Relaxed structures from a DFT study of the etch step F(g) → F (on the site's own Sn), with none of the surface's bonds parted (the first reaction of F• near the Sn-Si back bond of (*Si)2SnF2; once the site has reacted with 1 F2; Sn in place of the reacting Si atom) on Si(100)-(2×1), with one F on each dimer atom

They can include metastable forms and reference structures, such as a clean host or a free molecule. Learned potentials proposed many of the starting structures, and made any amorphous part.

A slab (F11H16Si55Sn), relaxed in r2SCAN+rVV10 with the first 32 atoms held:
83
Lattice="10.8715 0 0 0 10.8715 0 0 0 25" pbc="T T F"
H 0.806 0.806 6.004
H 6.24 0.804 6
H 1.912 1.912 6.004
H 7.35 1.914 6
H 3.523 3.523 6.004
H 8.957 3.522 6
H 4.63 4.63 6.004
H 10.068 4.632 6
H 0.804 6.24 6
H 6.241 6.241 6.004
H 1.914 7.35 6
H 7.348 7.348 6.004
H 3.522 8.957 6
H 8.959 8.959 6.004
H 4.632 10.068 6
H 10.066 10.066 6.004
Si 0 0 6.927
Si 5.436 0 6.927
Si 2.718 2.718 6.927
Si 8.154 2.718 6.927
Si 0 5.436 6.927
Si 5.436 5.436 6.927
Si 2.718 8.154 6.927
Si 8.154 8.154 6.927
Si 4.077 1.359 8.286
Si 9.513 1.359 8.286
Si 1.359 4.077 8.286
Si 6.795 4.077 8.286
Si 4.077 6.795 8.286
Si 9.513 6.795 8.286
Si 1.359 9.513 8.286
Si 6.795 9.513 8.286
Si 5.457 2.697 9.644
Si 10.866 2.733 9.645
Si 8.16 5.425 9.64
Si 2.694 5.46 9.647
Si 0.016 8.137 9.649
Si 5.421 8.158 9.645
Si 2.729 10.866 9.64
Si 8.14 0.014 9.653
Si 4.076 4.079 10.927
Si 1.367 1.367 10.96
Si 9.516 4.083 11.033
Si 6.787 6.786 10.96
Si 4.07 9.508 11.03
Si 9.516 9.51 10.952
Si 6.796 1.358 11.07
Si 1.357 6.797 11.074
Si 2.747 2.742 12.298
Si 5.413 5.406 12.299
Si 8.166 8.131 12.287
Si 0.024 10.86 12.287
Si 8.181 2.734 12.437
Si 5.421 10.842 12.435
Si 10.845 5.438 12.461
Si 2.715 8.182 12.458
Si 9.568 1.31 13.712
Si 4.008 1.356 13.715
Si 1.344 3.978 13.705
Si 6.794 4.143 13.722
Si 4.18 6.814 13.701
Si 6.846 9.458 13.712
Si 9.479 6.853 13.788
Si 1.298 9.543 13.789
Si 8.648 10.378 14.937
Si 2.217 0.472 14.98
Si 0.5 2.184 14.984
Si 5.395 2.752 14.981
Si 7.678 5.936 14.983
Si 5.971 7.658 14.983
Si 10.347 8.677 14.994
Sn 2.322 5.844 15.452
F 0.359 5.849 15.703
F 2.269 7.815 15.667
F 6.296 1.851 15.931
F 4.47 3.668 15.903
F 8.274 10.75 16.442
F 2.653 0.135 16.476
F 0.088 2.582 16.469
F 8.016 5.506 16.481
F 5.566 8.072 16.466
F 10.576 8.443 16.549
F 2.855 5.379 17.212
